Computed values

Within DFT (r2SCAN), tetragonal HfO2:S (P42/nmc), 3.12% anion-site substitution (variable-cell relaxation to zero stress, Hf32O62S2 supercell) (remark: the same calculation in r2SCAN+rVV10 missed its lab check; the tetragonal cell is distorted, and is tetragonal only on average) is found to have an E − E_Pca2_1 of 55.7 meV per formula unit. A substitutional N impurity at the P site adjacent to a P vacancy defect in cubic InP (space group F-43m) (charge +1, atom: P with 4 In at 2.54 to 2.60 Å, 4.1 Å from the defect) was studied in PBEsol ΔSCF on r2SCAN geometries (remark: such values missed their lab check, which had only other elements; one k-point can split like atoms by about 0.3 eV), where its ΔEB(P 2p) relative to the perfect crystal equals 0.36 eV. H3PO4 attack on cluster-modeled low-k organosilicate (Si(OSiH3)2(OH)-CH3) in water with Si-C bond rupture (3 more waters included explicitly, 1 mol dm⁻³ etchant, proceeds directly with no adduct) was studied in ωB97M-V/SMD//B3LYP-D4 (remark: this method missed its lab check), where its ΔEel(separated reactants → reactant complex) equals -41.4 kJ/mol, its electronic energy of the transition state with respect to the isolated reactants, Si-O bond forming while Si-C breaks with transfer of 3 H equals 116.6 kJ/mol and its ΔE_elec of the product complex vs. separated reactants equals -129.5 kJ/mol. Within PBEsol on HSE06 geometries, Rh on Ti's site in tetragonal SrTiO3 (space group I4/mcm) (charge 0, spin 1/2, about C1 symmetry, nucleus: Rh with 6 O at 1.93 to 2.01 Å, part of the defect and with the most spin) (remark: transition-metal guests' couplings missed their lab check; some of the distortion may be the host's own; the orbital term is left out, and may be large) is found to have an isotropic ¹⁰³Rh hyperfine coupling a of 24.4 MHz and an anisotropic ¹⁰³Rh hyperfine constant b (A∥ = a + 2b) of 19.2 MHz.